Simulation summary

GGA-PBE run on hafnium titanium oxide HfTi3O8 [No. 65], +1.5% isotropic strain within the (010) plane finished: hole mass (harmonic mean over directions) = 2.514 m_e, energy relative to the unstrained cell = 8.724 meV/atom, mean in-plane stress, positive in tension = 8.076 GPa